Relaxed structures from a DFT study of H2 adsorbed on bare Pd(111)

They can include metastable forms and reference structures, such as a clean host or a free molecule. Learned potentials proposed many of the starting structures, and made any amorphous part.

A slab (H2Pd64), relaxed in r2SCAN+rVV10 with the first 32 atoms held:
66
Lattice="11.0037 0 0 -5.5019 9.5295 0 0 0 24" pbc="T T F"
Pd 0 1.589 5
Pd 2.751 1.589 5
Pd 5.503 1.589 5
Pd 8.254 1.589 5
Pd -1.375 3.971 5
Pd 1.375 3.971 5
Pd 4.127 3.971 5
Pd 6.878 3.971 5
Pd -2.751 6.354 5
Pd 0 6.354 5
Pd 2.751 6.354 5
Pd 5.503 6.354 5
Pd -4.127 8.736 5
Pd -1.375 8.736 5
Pd 1.375 8.736 5
Pd 4.127 8.736 5
Pd 1.375 0.794 7.246
Pd 4.127 0.794 7.246
Pd 6.878 0.794 7.246
Pd 9.629 0.794 7.246
Pd 0 3.177 7.246
Pd 2.751 3.177 7.246
Pd 5.503 3.177 7.246
Pd 8.254 3.177 7.246
Pd -1.375 5.559 7.246
Pd 1.375 5.559 7.246
Pd 4.127 5.559 7.246
Pd 6.878 5.559 7.246
Pd -2.751 7.942 7.246
Pd 0 7.942 7.246
Pd 2.751 7.942 7.246
Pd 5.503 7.942 7.246
Pd 5.499 -0.001 9.478
Pd 8.259 -0.001 9.477
Pd -1.372 2.378 9.477
Pd 1.377 2.383 9.478
Pd 4.127 2.379 9.474
Pd 6.88 2.381 9.478
Pd -2.751 4.768 9.477
Pd 0 4.764 9.478
Pd 2.753 4.764 9.477
Pd 5.505 4.766 9.474
Pd -1.372 7.146 9.479
Pd 1.377 7.147 9.477
Pd 4.127 7.146 9.478
Pd -4.123 7.159 9.501
Pd -5.487 9.521 9.507
Pd -2.759 9.521 9.501
Pd -0.007 1.607 11.735
Pd 2.774 1.607 11.728
Pd 5.515 1.585 11.736
Pd 8.258 1.586 11.74
Pd -1.367 3.967 11.735
Pd 1.383 3.97 11.734
Pd 4.136 3.965 11.73
Pd 6.887 3.961 11.736
Pd -2.731 6.327 11.734
Pd 0.011 6.347 11.737
Pd 2.755 6.347 11.733
Pd 5.498 6.325 11.728
Pd -1.343 8.732 11.736
Pd 1.383 8.73 11.735
Pd 4.107 8.733 11.736
Pd -4.123 8.735 11.828
H -3.706 8.54 13.488
H -4.489 8.892 13.504

A slab (H2Pd64), relaxed in r2SCAN+rVV10 with the first 32 atoms held:
66
Lattice="11.0037 0 0 -5.5019 9.5295 0 0 0 24" pbc="T T F"
Pd 0 1.589 5
Pd 2.751 1.589 5
Pd 5.503 1.589 5
Pd 8.254 1.589 5
Pd -1.375 3.971 5
Pd 1.375 3.971 5
Pd 4.127 3.971 5
Pd 6.878 3.971 5
Pd -2.751 6.354 5
Pd 0 6.354 5
Pd 2.751 6.354 5
Pd 5.503 6.354 5
Pd -4.127 8.736 5
Pd -1.375 8.736 5
Pd 1.375 8.736 5
Pd 4.127 8.736 5
Pd 1.375 0.794 7.246
Pd 4.127 0.794 7.246
Pd 6.878 0.794 7.246
Pd 9.629 0.794 7.246
Pd 0 3.177 7.246
Pd 2.751 3.177 7.246
Pd 5.503 3.177 7.246
Pd 8.254 3.177 7.246
Pd -1.375 5.559 7.246
Pd 1.375 5.559 7.246
Pd 4.127 5.559 7.246
Pd 6.878 5.559 7.246
Pd -2.751 7.942 7.246
Pd 0 7.942 7.246
Pd 2.751 7.942 7.246
Pd 5.503 7.942 7.246
Pd -1.376 2.382 9.474
Pd 1.376 2.383 9.475
Pd 4.126 2.383 9.477
Pd 6.877 2.383 9.476
Pd -2.751 4.766 9.476
Pd -0.001 4.771 9.482
Pd 2.751 4.77 9.483
Pd 5.502 4.765 9.477
Pd -4.127 7.147 9.478
Pd -1.375 7.148 9.491
Pd 1.376 7.147 9.501
Pd 4.125 7.147 9.489
Pd -2.747 9.527 9.482
Pd 0.005 9.526 9.497
Pd 2.746 9.527 9.497
Pd 5.498 9.527 9.483
Pd 0.01 1.587 11.732
Pd 2.754 1.589 11.738
Pd 5.502 1.606 11.739
Pd 8.258 1.605 11.735
Pd -1.369 3.963 11.73
Pd 1.383 3.963 11.731
Pd 4.135 3.966 11.735
Pd 6.885 3.968 11.734
Pd -2.763 6.342 11.738
Pd 5.522 6.338 11.74
Pd -4.123 8.732 11.737
Pd -0.008 6.317 11.771
Pd 2.774 6.314 11.771
Pd 4.162 8.744 11.764
Pd -1.406 8.755 11.77
Pd 1.377 8.76 11.805
H -0.048 7.924 12.563
H 2.786 7.928 12.56

A slab (H2Pd64), relaxed in r2SCAN+rVV10 with the first 32 atoms held:
66
Lattice="11.0037 0 0 -5.5019 9.5295 0 0 0 24" pbc="T T F"
Pd 0 1.589 5
Pd 2.751 1.589 5
Pd 5.503 1.589 5
Pd 8.254 1.589 5
Pd -1.375 3.971 5
Pd 1.375 3.971 5
Pd 4.127 3.971 5
Pd 6.878 3.971 5
Pd -2.751 6.354 5
Pd 0 6.354 5
Pd 2.751 6.354 5
Pd 5.503 6.354 5
Pd -4.127 8.736 5
Pd -1.375 8.736 5
Pd 1.375 8.736 5
Pd 4.127 8.736 5
Pd 1.375 0.794 7.246
Pd 4.127 0.794 7.246
Pd 6.878 0.794 7.246
Pd 9.629 0.794 7.246
Pd 0 3.177 7.246
Pd 2.751 3.177 7.246
Pd 5.503 3.177 7.246
Pd 8.254 3.177 7.246
Pd -1.375 5.559 7.246
Pd 1.375 5.559 7.246
Pd 4.127 5.559 7.246
Pd 6.878 5.559 7.246
Pd -2.751 7.942 7.246
Pd 0 7.942 7.246
Pd 2.751 7.942 7.246
Pd 5.503 7.942 7.246
Pd 5.503 0 9.478
Pd -1.371 2.384 9.474
Pd 1.376 2.386 9.478
Pd 4.127 2.382 9.477
Pd 6.88 2.382 9.477
Pd -2.75 4.764 9.478
Pd 0.004 4.777 9.502
Pd 2.755 4.763 9.479
Pd 5.504 4.765 9.477
Pd -4.12 7.146 9.477
Pd -1.36 7.139 9.507
Pd 1.368 7.138 9.501
Pd 4.125 7.146 9.477
Pd -5.499 9.528 9.479
Pd -2.747 9.525 9.477
Pd 2.752 9.526 9.474
Pd 0.011 1.579 11.736
Pd 2.76 1.584 11.735
Pd 5.511 1.587 11.734
Pd 8.264 1.582 11.73
Pd -1.378 3.942 11.728
Pd 1.397 3.944 11.736
Pd 4.139 3.964 11.737
Pd 6.883 3.964 11.734
Pd 2.785 6.348 11.735
Pd 5.511 6.348 11.735
Pd -2.769 6.35 11.736
Pd -4.121 8.732 11.74
Pd 4.141 8.731 11.736
Pd -1.382 8.753 11.736
Pd 1.4 8.753 11.728
Pd 0.004 6.351 11.829
H 0.383 6.107 13.492
H -0.331 6.584 13.503

A slab (H2Pd64), relaxed in r2SCAN+rVV10 with the first 32 atoms held:
66
Lattice="11.0037 0 0 -5.5019 9.5295 0 0 0 24" pbc="T T F"
Pd 0 1.589 5
Pd 2.751 1.589 5
Pd 5.503 1.589 5
Pd 8.254 1.589 5
Pd -1.375 3.971 5
Pd 1.375 3.971 5
Pd 4.127 3.971 5
Pd 6.878 3.971 5
Pd -2.751 6.354 5
Pd 0 6.354 5
Pd 2.751 6.354 5
Pd 5.503 6.354 5
Pd -4.127 8.736 5
Pd -1.375 8.736 5
Pd 1.375 8.736 5
Pd 4.127 8.736 5
Pd 1.375 0.794 7.246
Pd 4.127 0.794 7.246
Pd 6.878 0.794 7.246
Pd 9.629 0.794 7.246
Pd 0 3.177 7.246
Pd 2.751 3.177 7.246
Pd 5.503 3.177 7.246
Pd 8.254 3.177 7.246
Pd -1.375 5.559 7.246
Pd 1.375 5.559 7.246
Pd 4.127 5.559 7.246
Pd 6.878 5.559 7.246
Pd -2.751 7.942 7.246
Pd 0 7.942 7.246
Pd 2.751 7.942 7.246
Pd 5.503 7.942 7.246
Pd -0.001 0.001 9.472
Pd 2.755 0.002 9.475
Pd 1.378 2.385 9.472
Pd 4.129 2.385 9.479
Pd 6.875 2.381 9.477
Pd 9.624 2.378 9.475
Pd -0.005 4.759 9.475
Pd 2.749 4.779 9.497
Pd 5.499 4.766 9.476
Pd 8.249 4.764 9.479
Pd -1.383 7.147 9.476
Pd 1.37 7.144 9.509
Pd 4.118 7.144 9.496
Pd 6.871 7.148 9.478
Pd 0.011 9.522 9.497
Pd 2.744 9.523 9.499
Pd 0.014 1.594 11.727
Pd 2.764 1.588 11.736
Pd 5.503 1.58 11.742
Pd 8.249 1.596 11.735
Pd -1.386 3.953 11.731
Pd 1.378 3.956 11.726
Pd 4.128 3.97 11.739
Pd 6.868 3.962 11.733
Pd -2.77 6.347 11.739
Pd 5.513 6.337 11.739
Pd -4.109 8.733 11.733
Pd -1.386 8.739 11.734
Pd 4.197 8.765 11.744
Pd -0.071 6.315 11.751
Pd 2.763 6.338 11.847
Pd 1.362 8.741 11.846
H 1.233 7.024 12.574
H 2.886 8.038 12.569

A slab (H2Pd64), relaxed in rev-vdW-DF2 with the first 32 atoms held:
66
Lattice="11.0752 0 0 -5.5376 9.5914 0 0 0 24.156" pbc="T T F"
Pd 0 1.599 5.033
Pd 2.769 1.599 5.033
Pd 5.539 1.599 5.033
Pd 8.308 1.599 5.033
Pd -1.384 3.997 5.033
Pd 1.384 3.997 5.033
Pd 4.154 3.997 5.033
Pd 6.923 3.997 5.033
Pd -2.769 6.395 5.033
Pd 0 6.395 5.033
Pd 2.769 6.395 5.033
Pd 5.539 6.395 5.033
Pd -4.154 8.793 5.033
Pd -1.384 8.793 5.033
Pd 1.384 8.793 5.033
Pd 4.154 8.793 5.033
Pd 1.384 0.799 7.293
Pd 4.154 0.799 7.293
Pd 6.923 0.799 7.293
Pd 9.692 0.799 7.293
Pd 0 3.198 7.293
Pd 2.769 3.198 7.293
Pd 5.539 3.198 7.293
Pd 8.308 3.198 7.293
Pd -1.384 5.595 7.293
Pd 1.384 5.595 7.293
Pd 4.154 5.595 7.293
Pd 6.923 5.595 7.293
Pd -2.769 7.994 7.293
Pd 0 7.994 7.293
Pd 2.769 7.994 7.293
Pd 5.539 7.994 7.293
Pd 5.532 0.002 9.537
Pd 8.308 0.002 9.537
Pd 1.382 2.401 9.537
Pd 4.151 2.397 9.533
Pd 6.921 2.399 9.539
Pd 9.69 2.396 9.537
Pd -0.003 4.797 9.538
Pd 2.767 4.797 9.538
Pd 5.538 4.799 9.534
Pd 8.303 4.8 9.537
Pd -1.385 7.195 9.538
Pd 1.382 7.196 9.538
Pd 4.15 7.195 9.537
Pd -4.154 7.208 9.56
Pd -5.526 9.585 9.565
Pd -2.781 9.585 9.56
Pd -0.012 1.619 11.804
Pd 2.783 1.62 11.797
Pd 5.543 1.599 11.807
Pd 8.305 1.6 11.811
Pd -1.383 3.997 11.806
Pd 1.385 4 11.805
Pd 4.156 3.995 11.801
Pd 6.924 3.992 11.807
Pd -2.756 6.374 11.804
Pd 0.004 6.393 11.808
Pd 2.766 6.393 11.805
Pd 5.527 6.372 11.797
Pd -1.361 8.792 11.804
Pd 1.385 8.792 11.806
Pd 4.13 8.793 11.805
Pd -4.156 8.794 11.903
H -3.756 8.586 13.613
H -4.509 8.977 13.626

A slab (H2Pd64), relaxed in vdW-DF2 with the first 32 atoms held:
66
Lattice="11.5682 0 0 -5.7841 10.0183 0 0 0 25.2312" pbc="T T F"
Pd 0 1.671 5.256
Pd 2.892 1.671 5.256
Pd 5.785 1.671 5.256
Pd 8.677 1.671 5.256
Pd -1.446 4.175 5.256
Pd 1.445 4.175 5.256
Pd 4.339 4.175 5.256
Pd 7.231 4.175 5.256
Pd -2.892 6.68 5.256
Pd 0 6.68 5.256
Pd 2.892 6.68 5.256
Pd 5.785 6.68 5.256
Pd -4.339 9.184 5.256
Pd -1.446 9.184 5.256
Pd 1.445 9.184 5.256
Pd 4.339 9.184 5.256
Pd 1.445 0.835 7.618
Pd 4.339 0.835 7.618
Pd 7.231 0.835 7.618
Pd 10.123 0.835 7.618
Pd 0 3.34 7.618
Pd 2.892 3.34 7.618
Pd 5.785 3.34 7.618
Pd 8.677 3.34 7.618
Pd -1.446 5.844 7.618
Pd 1.445 5.844 7.618
Pd 4.339 5.844 7.618
Pd 7.231 5.844 7.618
Pd -2.892 8.349 7.618
Pd 0 8.349 7.618
Pd 2.892 8.349 7.618
Pd 5.785 8.349 7.618
Pd 0 0.001 9.964
Pd 2.89 0.001 9.963
Pd 5.782 0.002 9.962
Pd 8.675 0.001 9.962
Pd -1.447 2.505 9.962
Pd 1.445 2.506 9.962
Pd 4.337 2.506 9.961
Pd 7.229 2.506 9.962
Pd -2.894 5.011 9.962
Pd -0.002 5.01 9.963
Pd 2.891 5.011 9.962
Pd 5.783 5.011 9.962
Pd -4.339 7.516 9.963
Pd -1.447 7.515 9.962
Pd 1.444 7.515 9.962
Pd 4.337 7.515 9.961
Pd 0.006 1.668 12.329
Pd 2.899 1.668 12.328
Pd 5.79 1.667 12.33
Pd 8.682 1.667 12.33
Pd -1.44 4.171 12.33
Pd 1.452 4.171 12.33
Pd 4.345 4.171 12.33
Pd 7.236 4.171 12.33
Pd -2.885 6.675 12.329
Pd 0.007 6.676 12.33
Pd 2.898 6.676 12.33
Pd 5.789 6.675 12.328
Pd -4.332 9.18 12.338
Pd -1.439 9.18 12.329
Pd 1.452 9.18 12.33
Pd 4.343 9.18 12.329
H -4.366 9.195 15.068
H -4.366 9.198 15.807

A slab (H2Pd64), relaxed in RPBE with the first 32 atoms held:
66
Lattice="11.2557 0 0 -5.6278 9.7477 0 0 0 24.5496" pbc="T T F"
Pd 0 1.625 5.114
Pd 2.814 1.625 5.114
Pd 5.629 1.625 5.114
Pd 8.443 1.625 5.114
Pd -1.406 4.062 5.114
Pd 1.407 4.062 5.114
Pd 4.221 4.062 5.114
Pd 7.036 4.062 5.114
Pd -2.814 6.5 5.114
Pd 0 6.5 5.114
Pd 2.814 6.5 5.114
Pd 5.629 6.5 5.114
Pd -4.221 8.936 5.114
Pd -1.407 8.936 5.114
Pd 1.407 8.936 5.114
Pd 4.221 8.936 5.114
Pd 1.407 0.812 7.412
Pd 4.221 0.812 7.412
Pd 7.035 0.812 7.412
Pd 9.85 0.812 7.412
Pd 0 3.25 7.412
Pd 2.814 3.25 7.412
Pd 5.629 3.25 7.412
Pd 8.443 3.25 7.412
Pd -1.407 5.686 7.412
Pd 1.406 5.686 7.412
Pd 4.221 5.686 7.412
Pd 7.035 5.686 7.412
Pd -2.814 8.124 7.412
Pd 0 8.124 7.412
Pd 2.814 8.124 7.412
Pd 5.629 8.124 7.412
Pd 5.62 0.002 9.689
Pd 8.443 0.002 9.689
Pd 1.403 2.44 9.689
Pd 4.217 2.437 9.685
Pd 7.033 2.439 9.691
Pd 9.848 2.436 9.689
Pd -0.004 4.876 9.69
Pd 2.811 4.876 9.69
Pd 5.627 4.878 9.686
Pd 8.436 4.88 9.689
Pd -4.222 7.328 9.715
Pd -1.409 7.312 9.69
Pd 1.403 7.314 9.69
Pd 4.216 7.313 9.689
Pd -5.616 9.741 9.721
Pd -2.829 9.741 9.716
Pd -0.017 1.649 11.991
Pd 5.631 1.627 11.993
Pd 8.437 1.628 11.997
Pd 2.827 1.65 11.982
Pd -1.409 4.063 11.993
Pd 1.405 4.067 11.991
Pd 4.221 4.062 11.988
Pd 7.034 4.058 11.993
Pd -2.803 6.478 11.991
Pd 0.001 6.498 11.995
Pd 2.808 6.498 11.991
Pd 5.612 6.475 11.982
Pd -1.383 8.937 11.991
Pd 1.404 8.937 11.992
Pd 4.191 8.938 11.991
Pd -4.226 8.938 12.106
H -3.843 8.711 13.834
H -4.565 9.132 13.847

A slab (H2Pd64), relaxed in rev-vdW-DF2 with the first 32 atoms held:
66
Lattice="11.0752 0 0 -5.5376 9.5914 0 0 0 24.156" pbc="T T F"
Pd 0 1.599 5.033
Pd 2.769 1.599 5.033
Pd 5.539 1.599 5.033
Pd 8.308 1.599 5.033
Pd -1.384 3.997 5.033
Pd 1.384 3.997 5.033
Pd 4.154 3.997 5.033
Pd 6.923 3.997 5.033
Pd -2.769 6.395 5.033
Pd 0 6.395 5.033
Pd 2.769 6.395 5.033
Pd 5.539 6.395 5.033
Pd -4.154 8.793 5.033
Pd -1.384 8.793 5.033
Pd 1.384 8.793 5.033
Pd 4.154 8.793 5.033
Pd 1.384 0.799 7.293
Pd 4.154 0.799 7.293
Pd 6.923 0.799 7.293
Pd 9.692 0.799 7.293
Pd 0 3.198 7.293
Pd 2.769 3.198 7.293
Pd 5.539 3.198 7.293
Pd 8.308 3.198 7.293
Pd -1.384 5.595 7.293
Pd 1.384 5.595 7.293
Pd 4.154 5.595 7.293
Pd 6.923 5.595 7.293
Pd -2.769 7.994 7.293
Pd 0 7.994 7.293
Pd 2.769 7.994 7.293
Pd 5.539 7.994 7.293
Pd 2.771 0 9.543
Pd 11.069 0 9.543
Pd 1.383 2.401 9.536
Pd 4.151 2.4 9.538
Pd 6.919 2.4 9.537
Pd 9.688 2.4 9.535
Pd -2.771 4.798 9.537
Pd -0.003 4.803 9.543
Pd 2.766 4.803 9.543
Pd 5.536 4.798 9.538
Pd -4.155 7.196 9.538
Pd 4.15 7.196 9.549
Pd 5.54 -0.001 9.556
Pd 8.3 0 9.557
Pd -1.386 7.197 9.551
Pd 1.382 7.196 9.56
Pd 0.005 1.601 11.804
Pd 2.768 1.603 11.81
Pd 5.534 1.619 11.811
Pd 8.307 1.618 11.807
Pd -1.382 3.992 11.802
Pd 1.387 3.993 11.804
Pd 4.157 3.996 11.807
Pd 6.925 3.997 11.806
Pd -2.784 6.387 11.81
Pd -0.012 6.361 11.842
Pd 2.787 6.36 11.842
Pd 5.554 6.384 11.811
Pd -4.153 8.792 11.809
Pd -1.417 8.814 11.841
Pd 4.183 8.805 11.837
Pd 1.382 8.82 11.875
H -0.047 7.978 12.645
H 2.799 7.982 12.645

A slab (H2Pd64), relaxed in vdW-DF2 with the first 32 atoms held:
66
Lattice="11.5682 0 0 -5.7841 10.0183 0 0 0 25.2312" pbc="T T F"
Pd 0 1.671 5.256
Pd 2.892 1.671 5.256
Pd 5.785 1.671 5.256
Pd 8.677 1.671 5.256
Pd -1.446 4.175 5.256
Pd 1.445 4.175 5.256
Pd 4.339 4.175 5.256
Pd 7.231 4.175 5.256
Pd -2.892 6.68 5.256
Pd 0 6.68 5.256
Pd 2.892 6.68 5.256
Pd 5.785 6.68 5.256
Pd -4.339 9.184 5.256
Pd -1.446 9.184 5.256
Pd 1.445 9.184 5.256
Pd 4.339 9.184 5.256
Pd 1.445 0.835 7.618
Pd 4.339 0.835 7.618
Pd 7.231 0.835 7.618
Pd 10.123 0.835 7.618
Pd 0 3.34 7.618
Pd 2.892 3.34 7.618
Pd 5.785 3.34 7.618
Pd 8.677 3.34 7.618
Pd -1.446 5.844 7.618
Pd 1.445 5.844 7.618
Pd 4.339 5.844 7.618
Pd 7.231 5.844 7.618
Pd -2.892 8.349 7.618
Pd 0 8.349 7.618
Pd 2.892 8.349 7.618
Pd 5.785 8.349 7.618
Pd 1.445 2.506 9.958
Pd 4.336 2.505 9.959
Pd 7.228 2.505 9.956
Pd 10.121 2.505 9.956
Pd -2.893 5.01 9.957
Pd -0.002 5.015 9.963
Pd 2.89 5.014 9.964
Pd 5.783 5.01 9.957
Pd -4.339 7.516 9.958
Pd -1.445 7.516 9.974
Pd 1.445 7.515 9.984
Pd 4.335 7.516 9.971
Pd -2.889 10.017 9.965
Pd 0.003 10.015 9.979
Pd 2.887 10.016 9.98
Pd 5.78 10.017 9.965
Pd 0.012 1.667 12.325
Pd 2.896 1.67 12.332
Pd 5.783 1.692 12.331
Pd 8.68 1.689 12.326
Pd -1.437 4.165 12.322
Pd 1.454 4.167 12.324
Pd 4.348 4.17 12.328
Pd 7.239 4.17 12.325
Pd -2.907 6.665 12.327
Pd 5.811 6.66 12.331
Pd -4.336 9.179 12.331
Pd -0.008 6.633 12.371
Pd 2.922 6.631 12.373
Pd -1.483 9.208 12.375
Pd 1.448 9.218 12.417
Pd 4.38 9.194 12.367
H -0.059 8.326 13.075
H 2.925 8.332 13.075

A slab (H2Pd64), relaxed in RPBE with the first 32 atoms held:
66
Lattice="11.2557 0 0 -5.6278 9.7477 0 0 0 24.5496" pbc="T T F"
Pd 0 1.625 5.114
Pd 2.814 1.625 5.114
Pd 5.629 1.625 5.114
Pd 8.443 1.625 5.114
Pd -1.406 4.062 5.114
Pd 1.407 4.062 5.114
Pd 4.221 4.062 5.114
Pd 7.036 4.062 5.114
Pd -2.814 6.5 5.114
Pd 0 6.5 5.114
Pd 2.814 6.5 5.114
Pd 5.629 6.5 5.114
Pd -4.221 8.936 5.114
Pd -1.407 8.936 5.114
Pd 1.407 8.936 5.114
Pd 4.221 8.936 5.114
Pd 1.407 0.812 7.412
Pd 4.221 0.812 7.412
Pd 7.035 0.812 7.412
Pd 9.85 0.812 7.412
Pd 0 3.25 7.412
Pd 2.814 3.25 7.412
Pd 5.629 3.25 7.412
Pd 8.443 3.25 7.412
Pd -1.407 5.686 7.412
Pd 1.406 5.686 7.412
Pd 4.221 5.686 7.412
Pd 7.035 5.686 7.412
Pd -2.814 8.124 7.412
Pd 0 8.124 7.412
Pd 2.814 8.124 7.412
Pd 5.629 8.124 7.412
Pd 2.814 0.001 9.696
Pd 5.629 0.001 9.709
Pd 8.432 0.002 9.709
Pd 11.247 0.001 9.697
Pd 1.403 2.441 9.689
Pd 4.217 2.441 9.69
Pd 7.03 2.441 9.689
Pd 9.844 2.441 9.688
Pd -0.006 4.883 9.695
Pd 2.809 4.883 9.696
Pd 5.624 4.878 9.69
Pd 8.437 4.878 9.689
Pd -1.411 7.316 9.703
Pd 1.403 7.314 9.711
Pd 4.216 7.315 9.7
Pd 7.031 7.315 9.69
Pd 0.001 1.629 11.991
Pd 2.81 1.631 11.997
Pd 5.62 1.65 11.997
Pd 8.437 1.648 11.993
Pd -1.408 4.062 11.988
Pd 1.405 4.064 11.989
Pd 4.219 4.066 11.993
Pd 7.033 4.065 11.992
Pd -2.837 6.494 11.996
Pd -0.02 6.475 12.034
Pd 2.83 6.473 12.035
Pd 5.641 6.491 11.998
Pd -4.226 8.939 11.995
Pd 4.24 8.949 12.03
Pd -1.438 8.958 12.035
Pd 1.4 8.961 12.074
H -0.051 8.111 12.805
H 2.839 8.114 12.805
